La2Sc3In4 (P21/c)
functional: DFT-r2SCAN
bulk modulus B: 60 GPa

Rh2InGe (Pmmn)
functional: DFT-r2SCAN
bulk modulus B: 149 GPa

Tl5Pb3Br12 (P-62m)
functional: r2SCAN+rVV10
bulk modulus B: 16 GPa

MnPd9Bi2 (P4/mmm)
functional: DFT-r2SCAN
bulk modulus B: 148 GPa

La5Ge3N (I4/mcm)
functional: DFT-r2SCAN
bulk modulus B: 46 GPa

K2Zr(IO3)6 (R-3)
functional: DFT-r2SCAN
bulk modulus B: 27 GPa

Sr12Au6In (Im-3)
functional: DFT-r2SCAN
bulk modulus B: 22 GPa

Ca6AgAl (I4/mmm)
functional: DFT-r2SCAN
bulk modulus B: 24 GPa